Calculated properties

Be on Ta's site in amorphous Ta50C25N25, mean over sites
functional: DFT-r2SCAN
remark: a learned potential made the glass
Be magnetic moment: 0 μ_B
nearest-neighbor distance of Be: 1.75 Å

Be atom dissolved interstitially in amorphous MoN, starting positions at the largest voids, after relaxation, mean over sites
functional: DFT-r2SCAN
remark: a learned potential made the glass
m_Be at the transition state (TS) of the lowest-barrier hop: 0 μ_B
distance from Be to its nearest atom at the easiest hop's saddle: 1.57 Å